Computed values

Crystal; Symmetry; Theory; C44 [GPa]; Poisson's ratio ν_H in the Hill approximation; Aggregate compressional wave velocity V_P [km s⁻¹]; Transverse elastic wave velocity in the polycrystal [km s⁻¹]; Debye temperature from elastic constants [K]
U2Ru2Ga; P4/mbm; PET-OMat-S (machine-learned potential); 44.84; 0.389; 3.886; 1.658; 209.3